Simulation summary

r²SCAN+rVV10 run on tetragonal Ag1 Cl5 Cs2 (space group I4mm) finished: ΔHf = -1.45 eV/atom
r²SCAN+rVV10 run on monoclinic C₂H₈Cl₂CoN₄S₂ (space group Cc) finished: ΔHf = -0.41 eV/atom
DFT (r2SCAN) run on Y2AgF7 (space group R-3m) finished: ΔHf = -3.76 eV/atom
r²SCAN+U run on Zn4Ni5Te3O18 (space group C2/c) finished: ΔHf = -1.39 eV/atom
r²SCAN+rVV10 run on trigonal Cd1 Cl2 H2 O2 Yb1 (space group P3m1) finished: ΔHf = -1.83 eV/atom
r²SCAN+rVV10 run on tetragonal Ca4 I1 Sb1 Te2 (space group I4/mmm) finished: ΔHf = -1.70 eV/atom
DFT (r2SCAN) run on orthorhombic Ge1 In1 Sr1 (space group Pnma) finished: ΔHf = -0.56 eV/atom
r²SCAN+rVV10 run on Pu3SeI7 (space group P3m1) finished: ΔHf = -1.46 eV/atom